Computed values

GFN1-xTB (tight binding) run on VPd7 (I4/mmm), -1% uniaxial strain along [110] finished: volume per atom = 14.8 A^3/atom
DFT-r2SCAN run on Ti2CuAl3 (P3m1) finished: mass per unit volume = 4.232 g/cm3, average nearest-neighbor distance = 2.688 Å, lattice constant a = 2.881 Å, c lattice constant = 13.11 Å, average distance from the Cu site to its 12 nearest neighbors = 2.729 Å